Formula, Case, Theory, Remark, "Cu 2p3/2 core-level binding energy (CLBE, Fermi-level reference, aligned to one measured peak) [eV]", Cu 2p3/2 relative binding energy (substrate line set to zero) [eV], Initial-state contribution to the substrate-referenced copper 2p3/2 binding-energy shift [eV], "Cu 2p3/2 XPS shift due to final-state effects, measured from the substrate's own peak [eV]"
clean Cu(111), "surface Cu atom (bonded to 9 Cu, and to P of the adsorbate; 0.1 Å above the adsorbate-free surface's top heavy atom) beside reacted PCl3 (split into P (on Cu) and 3 × Cl (on Cu)), coverage 1.14 per nm²", r2SCAN ΔSCF on r2SCAN+rVV10 geometries, "its lab check passed, but had no case like this; other products may be lower", 932.69, -0.11, -0.07, -0.04